Calculated properties

Formula	Symmetry	Case	Method	Remark	Result
sinoite (Si2N2O)	-	oxygen divacancy (VO–VO), charge -1, spin 1/2, about Cs symmetry, nucleus: N with 3 Si at 1.72 to 1.76 Å, 1.76 Å from the atom with the most spin, mean of 2 alike	r²SCAN on HSE06 geometries	in a test radical the isotropic part was over 25% off the all-electron value	a_iso(¹⁴N) 15.2 MHz; dipolar hyperfine coupling T of ¹⁴N (A∥ = A_iso + 2T) 0.89 MHz
gas-phase dissociation ZnH(SMe) → Zn(SMe) + H	-	-	ωB97M-V//ωB97X-D3(BJ)	not checked against measurements	bond dissociation energy at 0 K 3.35 eV
LuNi2Si2	I4/mmm	-	DFT (PBEsol)	not checked against measurements	ballistic conductance per unit area across the (001) plane 0.905 ×10¹⁵ S/m²; ballistic conductance per unit area across the (100) plane 0.714 ×10¹⁵ S/m²; ballistic conductance per unit area across the (110) plane 0.680 ×10¹⁵ S/m²; ballistic conductance per unit area across the (101) plane 0.759 ×10¹⁵ S/m²; ballistic conductance per unit area across the (111) plane 0.710 ×10¹⁵ S/m²; direction-averaged specific Sharvin conductance 0.789 ×10¹⁵ S/m²
yttrium-doped tetragonal HfO2 (space group P42/nmc) with Y on 6.25% of its cation sites and compensating vacancies on 1.56% of its O sites	-	-2% biaxial strain relative to the polar phase's (001) plane, lowest-energy orientation for this phase, one Hf30Y2O63 SQS cell	r²SCAN+rVV10	not checked against measurements	smallest of the three pseudocubic lattice parameters 4.934 Å; bpc (apc ≤ bpc ≤ cpc) 5.113 Å; long-axis lattice parameter of the pseudocubic cell 5.140 Å
non-crystalline In–Ga–Zn oxide with [In]:[Ga]:[Zn] = 5:1:3	-	In atom (bonded to 6 O; 3.05 Å from the defect) at interstitial H (charge -1; as H on metal; nearest metals Zn at 1.7 Å, In at 2.0 Å, In at 3.0 Å, Zn at 3.1 Å and In at 3.5 Å)	HSE06 on r²SCAN geometries	such values missed their lab check, which had only other elements; a learned potential made the glass; usually not the lowest form at this charge	quadrupole coupling constant C_Q of ¹¹⁵In 73 MHz
In-substituted ZnO (P63mc, Zn-site dopant fraction 2.08%, dopant density 8.8×10²⁰ cm⁻³)	-	periodic dopants in the neutral charge state, lattice vectors of the r2SCAN-relaxed undoped host, spin-orbit effects omitted	TASK on r²SCAN geometries	the same calculation in HSE06 missed its lab check	m_opt,∥c (undoped host, RBA, matched electron concentration) 0.420 mₑ; m*_opt ⊥ c (undoped host, rigid bands, same n) 0.439 mₑ
K	Cmcm	r2SCAN structure, axes a < b < c	PBEsol + Boltzmann transport with a constant mean free path	the same calculation in r2SCAN missed its lab check; in the main functional it relaxed into a higher symmetry	nH(295 K) from the magnitude of the mean Hall coefficient 1.29 ×10²² cm⁻³; Hall mobility per nm of mean free path at 295 K 2.10 cm² V⁻¹ s⁻¹
the reaction SiCl* → Cl* + Si* on Si-terminated tetragonal MoSi2(112)	-	-	harmonic transition-state theory on RPBE//rev-vdW-DF2	the surface itself rearranges; the saddle has no imaginary mode on a rigid slab; the saddle is mainly another motion than the bond's breaking	log10 of the rate constant of the forward reaction in s⁻¹ at 200 °C 9.0; log10 of the rate constant of the forward reaction in s⁻¹ at 300 °C 9.6; log10 of the rate constant of the forward reaction in s⁻¹ at 400 °C 10.1
non-crystalline In–Ga–Zn oxide with [In]:[Ga]:[Zn] = 4:2:3	-	O atom (bonded to 1 In, 1 Ga and 1 Zn at 1.82 to 2.03 Å), defect-free, melt-quenched sample 4	r²SCAN with semicore states	such values missed their lab check; a learned potential made the glass	electric quadrupole coupling constant C_Q of the O-17 nucleus 4.44 MHz
cubic diamond (C)	-	boron–vacancy pair (BC–VC), in the lowest-energy configuration along its migration path	HSE06 hybrid DFT	the same calculation in r2SCAN missed its lab check	charge-state -1 relaxation volume, Fermi level pinned to the valence band edge 1.2 Å3; ΔV_rel (q = -1, EF = EC) 0.3 Å3
inward diffusion of N at the Si-terminated MnP-type RhSi(011) surface	-	axes b < a < c, 1.3 N atoms/nm², from its most stable site up to 2.15 Å deep to that 2.15 to 4.3 Å deep	RPBE on rescaled rev-vdW-DF2 geometries	not checked against measurements; a whole plane shifted sideways, so it may depend on the slab's size	Ea (overall, without ZPE) 1.45 eV
SiH4* → SiH3* + H* on Mo(110) already carrying 10.7 × 10¹⁴ Si adatoms/cm²	-	slab cell with a surface area of 1.12 nm²	r²SCAN+rVV10//rev-vdW-DF2	the same calculation in rev-vdW-DF2 missed its lab check on clean surfaces' barriers; it binds differently on the clean surface; the clean surface's value is doubtful	ΔEa,app (covered − clean), with gas-phase reference states 2.74 eV
InGaZnO4	P2/m	complex of gallium-site silicon and gallium-site silicon (SiGa–SiGa), Ga and Zn arranged in ordered rows, +2 charge state, Ci (pseudo-C2h) symmetry	PBEsol at r²SCAN's lattice	-	d_avg(Si–O) for the second of two defect Si atoms (4 O neighbors) 1.664 Å; ⟨d(Si–O)⟩ over 4 O neighbors of one of the defect's two Si atoms 1.664 Å
an isolated pair of neutral Zn and Bi atoms	-	lowest electronic state found, spin-unrestricted	scalar-relativistic r²SCAN	-	difference between the numbers of majority- and minority-spin electrons at 1.5 Å 1; difference between the numbers of majority- and minority-spin electrons at 1.6 Å 1; difference between the numbers of majority- and minority-spin electrons at 1.8 Å 1; difference between the numbers of majority- and minority-spin electrons at 2 Å 1; difference between the numbers of majority- and minority-spin electrons at 2.2 Å 1; difference between the numbers of majority- and minority-spin electrons at 2.4 Å 3
CCF2 adsorbed on Ir(111)	-	-	r²SCAN+rVV10//rev-vdW-DF2	the same calculation in rev-vdW-DF2 missed its lab check	formation energy referenced to gas-phase CH4, HF and H2 3.06 eV
180° domain wall of (010) orientation in ZrO2 in its polar orthorhombic Pca2_1 structure	-	tetragonal distortion pattern preserved, polar layers aligned, strain perpendicular to the polar axis of +1.5% along a and 0% along b	r²SCAN+rVV10	-	avg. Zr bond length, mid-domain 2.168 Å; avg. Zr bond length, DW region 2.188 Å; ⟨d(Zr)⟩, saddle point of wall motion 2.212 Å
fully strained Al0.5Ga0.5N on (0001) GaN	-	mean line of the regular N atoms inside the Al0.5Ga0.5N in a stack	PBEsol ΔSCF on HSE06 geometries	one small model of the interface; the alloy is an ordered stand-in; includes this model's interface dipole	nitrogen 1s binding energy minus its average over the interior of the GaN -0.13 eV
isolated neutral V–Ru diatomic system	-	lowest-energy electronic state found	scalar-relativistic r²SCAN	-	gap from the lowest to the next electron configuration found with the atoms 0.9 Å apart 0.59 eV; gap from the lowest to the next electron configuration found with the atoms 1 Å apart 0.49 eV; gap from the lowest to the next electron configuration found with the atoms 1.1 Å apart 0.31 eV; gap from the lowest to the next electron configuration found with the atoms 1.3 Å apart 0.11 eV; gap from the lowest to the next electron configuration found with the atoms 1.5 Å apart 0.84 eV
diamond cubic Si	-	manganese at an interstitial site (Mn_i), charge +2, spin 5/2, about Td symmetry, nucleus: Si with 4 Si at 2.36 to 2.43 Å and 1 Mn at 2.77 Å, 2.77 Å from the atom with the most spin, mean of 6 alike	DD-PBE0 on HSE06 geometries	-	∫(ρ↑ − ρ↓) dV over the atom's Voronoi cell 0.048 electrons
one Rh atom on free-standing pristine monolayer GaSe	-	-	HSE06+rVV10 on r²SCAN+rVV10 geometries	not checked against measurements	activation energy for penetration of the sheet from its lowest-energy site 2.39 eV
the reaction Al(CH3)Cl2* → AlCl2* + CH3* on Al/Rh-terminated RhAl(110)	-	-	rev-vdW-DF2	this method missed its lab check	activation energy (Ea) relative to the adsorbed reactant state 0.26 eV; transition-state energy relative to the gas-phase reactant -1.56 eV
reaction Al3Sc(s) + AlCl3(g) → ScCl3(s) + 4 Al(s)	-	-	r²SCAN+rVV10//rev-vdW-DF2	this method missed its lab check, putting depositions too far uphill	electronic contribution to the reaction energy -2.06 eV; ΔrG at 200 °C, pi = 1 bar for every gas -1.23 eV; ΔrG at 300 °C, pi = 1 bar for every gas -1.07 eV; ΔrG at 400 °C, pi = 1 bar for every gas -0.92 eV
non-crystalline In–Ga–Zn oxide with [In]:[Ga]:[Zn] = 1:1:4	-	12 Ga atoms, defect-free, melt-quenched sample 3	r2SCAN meta-GGA	not checked against measurements; a learned potential made the glass	Ga 1s XPS binding energy shift from the all-Ga average (initial-state approximation, mean of the 10 sites coordinated to 4 O) 0.04 eV
product complex of the gas-phase reaction Hf(CH3O)(MeCp)2(CH3) + B(OH)(OSiH3)2 → Hf(OB(OSiH3)2)(MeCp)2(CH3) + CH3OH	-	singlet; second reactant: a molecular model of boron's hydroxyl; surface modeled: silica	r²SCAN-D4//ωB97X-D3(BJ)	not checked against measurements	enthalpy at 298 K with respect to the infinitely separated reactants -52.4 kJ mol⁻¹
gaseous OF2	-	name: oxygen difluoride	ωB97M-V without VV10//ωB97X-D3(BJ)	-	dipole moment μ 0.30 D
gas-phase dissociative ionization e⁻ + Rh(hfac)(C2H4)2 → Rh(hfac)(C2H4) + C2H4⁺ + 2 e⁻	-	hfac: hexafluoroacetylacetonato	r²SCAN-D4//ωB97X-D3(BJ)	not checked against measurements	thermochemical reaction threshold ΔE(0 K) 12.13 eV
water-induced splitting of the Si–N linkage of Si(NH2)3-N(SiH3)2 (a molecular model of silicon nitride) in aqueous media	-	pure water, 3 explicit water molecules added, via the associative pathway	PBE0-D3(BJ)/SMD//B3LYP-D4	this method missed its lab check; in ωB97M-V/SMD it lies below a neighboring minimum, so is no barrier from that side	Gibbs free energy of the second transition state (H transfer) relative to the separated reactants at 25 °C 47.0 kJ mol⁻¹
the gas-phase ion-pair formation e⁻ + AlH2Ph → AlHPh⁺ + H⁻ + e⁻	-	-	ωB97M-V//ωB97X-D3(BJ)	not checked against measurements	thermochemical reaction threshold ΔE(0 K) 9.27 eV
2H-AlN	-	carbon at an interstitial site (C_i), charge +1, spin 1/2, about Cs symmetry, nucleus: Al with 4 N at 1.86 to 1.90 Å, 4.46 Å from the atom with the most spin, mean of 2 alike	r²SCAN on HSE06 geometries	the isotropic part lacks core polarization	a_iso(²⁷Al) 7.27 MHz; ²⁷Al dipolar hyperfine coupling b (A∥ = a_iso + 2b) 0.58 MHz
Sc- and Nb-codoped o-HfO2 (Pca2₁), Sc at 6.25% and Nb at 6.25% of the cation sublattice	-	zero external stress, random alloy modelled by one Hf28Sc2Nb2O64 SQS	DFT (PBEsol)	not checked against measurements	polycrystalline bulk modulus in the Hill approximation 214 GPa; shear modulus (Voigt–Reuss–Hill average) 111 GPa
amorphous In-Ga-Zn oxide (In:Ga:Zn = 5:1:6)	-	10 O atoms (those within 4 Å of the defect) at interstitial H (charge -1; as H on metal; nearest metals Zn at 1.7 Å, In at 2.0 Å, In at 2.8 Å, In at 3.0 Å and Zn at 3.1 Å)	r2SCAN meta-GGA	not checked against measurements; a learned potential made the glass; usually not the lowest form at this charge; without the cell's charged background, about 0.2 eV higher per unit of positive charge	mean initial-state O 1s core-level shift (CLS) in binding energy vs. the same atoms without the defect -0.07 eV
TiBr4 + HCl → TiBr3Cl + HBr (gas-phase protonolysis)	-	-	transition-state theory with Eckart tunneling on PW6B95-D3(BJ)//ωB97X-D3(BJ)	the same calculation in ωB97M-V missed its lab check on rates	log10 of the high-pressure-limit rate constant (cm³ molecule⁻¹ s⁻¹) at 100 °C -19.9; log10 of the high-pressure-limit rate constant (cm³ molecule⁻¹ s⁻¹) at 200 °C -18.2; log10 of the high-pressure-limit rate constant (cm³ molecule⁻¹ s⁻¹) at 300 °C -17.1; log10 of the high-pressure-limit rate constant (cm³ molecule⁻¹ s⁻¹) at 400 °C -16.2